{"compound": "lone Al ad-atom on Ru(0001)", "method": "r2SCAN+rVV10", "remark": "this method missed its lab check on metal adatoms", "E_ads (vs. isolated atom, negative = bound) [eV]": -4.505}
{"compound": "amorphous SiO2 with 4.1 OH per nm²", "system": "reaction MoOF4 → MoOF3* + F* (opening one of the surface's Si-O bonds), 1.45 nm² cell, gas at 10 Pa", "method": "transition-state theory on HSE06-D3(BJ)//r2SCAN+rVV10", "remark": "r2SCAN+rVV10 missed its lab check on sticking probabilities; one patch of a glass that a learned potential made; the slab has a lower form; with estimated vibrations", "log10(k/s⁻¹) from the adsorbed state at 250 °C": 5.1}
{"compound": "amorphous Si₃N₄ film surface with NH₂ and NH site densities of 4.3 and 4.3 nm⁻², respectively", "system": "reaction N-H* + MoOF4 → N-MoOF3* + HF at a full inhibitor layer of acetylacetone (enol) (bound by Hacac + NH2* → C5H7O2* + NH3; 3.4 per nm²), less one molecule per cell,, 1.16 nm² supercell, gas pressure 10 Pa", "method": "transition-state theory on rev-vdW-DF2//r2SCAN+rVV10", "remark": "not checked against measurements; its edge-sharing tetrahedra may be unusually reactive; one patch of a glass that a learned potential made; the slab has a lower form; with estimated vibrations", "activation energy of the reaction from the adsorbed state, from the local Arrhenius slope at 400 °C [eV]": 1.82, "log10(k/s⁻¹) from the adsorbed state at 400 °C": -0.4, "log10 of the reaction probability at 400 °C": -10.1}
{"compound": "SiO₂ on InGaZnO₄ (both amorphous)", "system": "Si atom (bonded to 3 O at 1.62 to 1.66 Å and 1 Si at 2.50 Å; 1.5 Å from the defect's centre; 2.6 Å into the amorphous SiO2 from the interface) at an O vacancy (charge 0; 3.0 Å into the amorphous SiO2 from the interface) in a stack", "method": "HSE06 ΔSCF", "remark": "atoms' shifts narrowly missed their lab check; one small model of the interface; the frozen core made Si's shifts 12% too large in test molecules", "Si 2p core-level shift relative to the same atom in the defect-free structure [eV]": -0.73}
{"compound": "reaction [B(OH)₃] + C₆H₈O₇ ⇌ [B(C₆H₆O₇)(OH)(H₂O)] + H₂O in aqueous solution", "system": "ligand, in any protonation state: citrate", "method": "DLPNO-CCSD(T)/CBS//B3LYP-D4 plus ωB97M-V/SMD solvation with no outer waters", "remark": "not checked against measurements, and ωB97M-V/SMD's mean absolute error on binding constants is 8.1 log units", "log K at 25 °C": -3.8}
{"compound": "Si(100)-(2×1):Cl with one Cl per dimer atom", "system": "etch step (*Ge)(*Si)(*SiCl)SiCl + HCl(g) → (*Si)(*SiCl)SiCl2 + *GeH (HCl breaking the Si-Ge back bond; Ge in place of one of the site's Si neighbours), 1.18 nm² supercell", "method": "rev-vdW-DF2//r2SCAN+rVV10", "remark": "not checked against measurements", "E_ads = E(surface + reactant) − E(surface) − E(reactant) [eV]": -0.15, "reaction energy ΔE_r (product relative to isolated reactants) [eV]": 0.28}
{"compound": "isolated neutral K–Ga diatomic system", "system": "lowest electronic state found, relative to the separated-atom limit", "method": "scalar-relativistic CCSD(T)", "remark": "not checked against measurements", "interaction energy at a separation of 0.2 Å [eV]": 10953.4, "interaction energy at a separation of 0.25 Å [eV]": 6701.2, "interaction energy at a separation of 0.3 Å [eV]": 4320.1, "interaction energy at a separation of 0.35 Å [eV]": 2935.7, "interaction energy at a separation of 0.4 Å [eV]": 2091.5, "interaction energy at a separation of 0.45 Å [eV]": 1540.1}
{"compound": "Si–N bond cleavage in Si(NH₂)₂(OH)-NHSiH₃ (a silicon nitride cluster model) by HF₂⁻ with NH₄⁺ in aqueous solution", "system": "3 additional explicit water molecules, 1 M preassociated etchant, associative pathway", "method": "ωB97M-V/C-PCM//B3LYP-D4", "remark": "this method missed its lab check", "Gibbs free energy of the reactant complex relative to the separated reactants at 25 °C [kJ mol⁻¹]": 8.9, "activation free energy from the separated reactants to the first transition state (Si–F bond formation) at 25 °C [kJ mol⁻¹]": 34.5, "ΔG of the first intermediate (adduct) vs. separated reactants at 25 °C [kJ mol⁻¹]": -26.6, "Gibbs free energy of the second transition state (H transfer) relative to the separated reactants at 25 °C [kJ mol⁻¹]": -8.6, "Gibbs free energy of the second intermediate (adduct) relative to the separated reactants at 25 °C [kJ mol⁻¹]": -16.8, "Gibbs free energy of TS3 (Si-F bond formation) relative to the separated reactants at 25 °C [kJ mol⁻¹]": 22.8}
{"compound": "InGaZnO₄ (amorphous)", "system": "O atom (bonded to 1 In, 2 Ga and 2 Zn; 3.66 Å from the defect) at interstitial H (charge -1; as H on metal; nearest metals Zn at 1.7 Å, In at 1.8 Å, Ga at 2.9 Å, Zn at 3.0 Å and In at 3.2 Å)", "method": "r²SCAN", "remark": "not checked against measurements; a learned potential made the glass; usually not the lowest form at this charge; includes a lasting rearrangement of the glass; without the cell's charged background, about 0.2 eV higher per unit of positive charge; with the core hole its sign may differ", "O 1s BE shift (initial state only) vs. mean O BE of the defect-free film [eV]": -0.26, "O 1s BE shift (initial state only, same atom, defective minus pristine) [eV]": -0.16}
{"compound": "amorphous indium gallium zinc oxide with an atomic ratio of In:Ga:Zn = 2:1:1", "system": "O atom (bonded to 3 In and 1 Zn at 2.00 to 2.31 Å), undefected host, quenched structure no. 2", "method": "HSE06 on r2SCAN geometries", "remark": "such values missed their lab check; a learned potential made the glass", "¹⁷O C_Q [MHz]": -1.86}
{"compound": "a 2-atom Mo cluster on Co(0001)", "system": "lowest flat-lying form", "method": "RPBE", "smallest Mo-Mo separation within the cluster [Å]": 2.10, "shortest bond length to surface Co [Å]": 2.44, "Q_Bader of the cluster [e]": 0.42, "net spin magnetization of the cluster by Hirshfeld partitioning [Bohr magnetons]": 0.1, "energy to detach the cluster from the support with its shape held frozen (positive if bound) [eV]": 4.39}
{"compound": "orthorhombic Pca2_1 Hf₀.₅Zr₀.₅O₂ with Gd and Ce on 6.25% and 3.12% of the cation sites and compensating V_O on 1.56% of the O sites", "system": "zero stress, single Zr₁₅Hf₁₄Gd₂CeO₆₃ SQS, homogeneous polarization switching via Pbcm, O ions crossing the cation planes", "method": "r2SCAN+rVV10", "remark": "not checked against measurements", "ferroelectric switching barrier [meV per formula unit]": 140.0, "ΔE(reversed − initial), same dopant site occupancy [meV per formula unit]": 19.4, "P_s along c (ΔP/2) [μC/cm²]": 67.7}
{"compound": "clean (100) surface of TiN", "system": "reaction MoF6 → MoF5* + F* (dissociative adsorption), surface cell area 1.16 nm²", "method": "r2SCAN+rVV10", "remark": "not checked against measurements; its electronic state is in doubt", "adsorption energy before reaction, E(adsorbed) − E(separated) [eV]": -5.27}
{"compound": "bare NiSi (010) substrate (Pnma axes, b < a, c)", "system": "C atom (bonded to 3 H and Pt; C-Pt 2.11 Å) of intact adsorbed Pt(MeCp)Me3, adsorption density 0.89 nm⁻²", "method": "RPBE ΔSCF on r2SCAN+rVV10 geometries", "remark": "not checked against measurements; the thin slab distorts; the surface is metastable, as it has a lower form; partly dissociated, with a bond stretched by over 18%; at best metastable, as a reacted form is lower; a charge-transfer final state, so the main line may lie higher", "C 1s core-level shift (CLS) referenced to C bonded to 3 H and Pt in a free MeCpPtMe3 molecule, with the adsorbate-free substrate's work function added [eV]": -1.52}
{"compound": "Al on Hf's site in a stack of amorphous HfO2 between W(110) electrodes with 6.2 more O per nm²", "system": "3.1 Å from the electrode's outer plane at interface 1, in the amorphous HfO2, at a site bonded to 7 O, 8.8×10¹³ per cm²", "method": "LAK", "remark": "one site in one model; includes a wider rearrangement of the stack; not checked against measurements", "ΔH_f at the electrode Fermi level vs. fcc Al and hcp Hf [eV]": 1.07}
{"compound": "isolated neutral He–Xe diatomic system", "system": "lowest-lying state found, unrestricted orbitals", "method": "scalar-relativistic Hartree-Fock", "remark": "unlike r2SCAN's", "difference between the numbers of majority- and minority-spin electrons at 0.125 Å": 0.00, "difference between the numbers of majority- and minority-spin electrons at 0.35 Å": 2, "difference between the numbers of majority- and minority-spin electrons at 0.45 Å": 2}